Computed values

HgCdBeTe3 (P3m1) was studied in rMGGAC, where its theoretical Eg (direct) equals 1.818 eV.
Within HSE06 hybrid DFT, magnesium polonide (F-43m) is found to have a theoretical Eg (direct) of 1.844 eV.
AlIn2P2As (P3m1) (biaxial ε∥ = -4.5%, (0001) plane) was studied in DFT (PBEsol), where its theoretical Eg (direct) equals 0.860 eV.
spinel cadmium indate (Fd-3m) was studied in DFT (PBEsol), where its theoretical Eg (direct) equals 1.031 eV.
Within DD-r2SCANH, ZnAsS3 (C2/m) (biaxial ε∥ = +0.5%, (001) plane) is found to have a theoretical Eg (direct) of 3.143 eV.
CuCNSe (P63mc) (with the lattice vectors of CuCNS) was studied in M08-HX, where its theoretical Eg (direct) equals 5.130 eV.
Within optB88-vdW, CaBa2SbBr2Cl (P4/mmm) is found to have a theoretical Eg (direct) of 0.899 eV.
Within HSE06 hybrid DFT, ordered In0.25Ga0.75As (Pmm2) (biaxial ε∥ = -0.5%, (010) plane) is found to have a theoretical Eg (direct) of 0.917 eV, a strain energy per atom of 0.552 meV per atom and a ⟨σ∥⟩ (tension positive) of -0.736 GPa. Experimentally, In0.25Ga0.75As (alloy, F-43m) has a band gap of 1.18 eV (film, strained on GaAs, optical measurement).